Simulation summary

crystal & symmetry & case & method & remark & result \\
\hline
GeMn (001) surface & P2₁3 & 9.5 Å film & DFT (r2SCAN) & doubtful: it includes the strain energy of another functional's geometry & surface energy γ 1.1 J m-2 \\
ordered Sn₀.₅Ge₀.₅O₂ (010) surface & P2₁/c & 9.4 Å film & HSE06@PBE & - & calculated minimum direct band gap 3.076 eV \\
Pt2GeSi & Pmn21 & - & DFT (PBEsol) & - & average volume per atom 16 Å³/atom \\
open-framework Si (Si24) & Cmcm & (001) surface, 6.3 Å film, hydrogen-capped & DFT (PBEsol) & - & film thickness t between the outermost non-hydrogen atom centers 3.933 angstrom; minimum interatomic distance excluding H atoms 2.332 angstrom \\
BaLa2HfO6 & - & (001) film, about 9 Å thick (on the ordered crystal's own axes) & r2SCAN+rVV10 & - & EA 0.8 eV \\
Ge₂SbScTe₅ & P3m1 & - & rVV10 & - & arithmetic mean of the Voigt and Reuss shear moduli 21.50 GPa; Young's modulus (Voigt–Reuss–Hill average) 54.97 GPa; elastic stiffness coefficient c11 76.98 GPa; elastic stiffness coefficient c12 22.62 GPa; elastic stiffness coefficient c13 26.95 GPa; elastic stiffness coefficient c33 65.71 GPa \\
ordered Mg₂Sn₀.₂₅Si₀.₅Ge₀.₂₅ & I4/mmm & - & revTPSS & doubtful: it includes the strain energy of another functional's geometry & energy of mixing ΔE_mix (reference states: Mg₄SiGe and Mg₄SnSi, both in space group P4/mmm) 2.289 meV atom⁻¹ \\
Ag5CuGe2 & Pmm2 & Zn substituting for Ge (site 1 of 2), 12.5% Zn & DFT (PBEsol) & - & density of electronic states g(E) within roughly 0.4 eV on either side of the Fermi level 0.261 states/eV per atom \\
Cu2Sb-type AlGeMn (100) surface & - & 5.8 Å film & DFT (PBEsol) & - & magnetization M 0.8 Bohr magnetons per atom \\
AsGaMo & I4mm & - & PW91 & - & density of electronic states g(E) within roughly 0.2 eV on either side of the Fermi level 0.222 states/eV per atom; mean Fermi speed 3.587 10⁵ m/s \\
CsCl-type LiPd & Pm-3m & Pt substituting for Pd, 1 in 16 & SevenNet-l3i5 (machine-learned potential) & - & substitutional energy -0.1 eV \\
K2NiF4 & Fmmm & neutral H interstitial, 28-atom cell & DFT (PBEsol) & doubtful & total magnetic moment per cell 0.303 μ_B; largest local magnetic moment (spin contribution) 1.553 μ_B \\
ZrSSe & - & neutral S vacancy (site 2 of 3) in a sheet, 24-atom cell & hybrid DFT (HSE06) & doubtful: a hybrid seldom loses a moment, so this one has probably kept a false state from its start & calculated maximum bandgap in the neighbourhood of the Fermi energy 1.601 eV; calculated energy gap between occupied and unoccupied states 0.425 eV; total magnetic moment per cell 0.000 μ_B; largest local magnetic moment (spin contribution) 0.000 μ_B \\
BeCo (110) surface & Pm3̄m & 9.2 Å film & DFT (PBE) & - & calculated energy band gap 0.0 eV \\
N₃Na (100) surface & C2/m & 11.8 Å film & optB86b-vdW & - & ionization potential (IP) 5.7 eV \\
BeZnO2 & I-42d & (110) surface, 4.6 Å film & HSE06@PBE & - & ionization potential (IP) 7.7 eV \\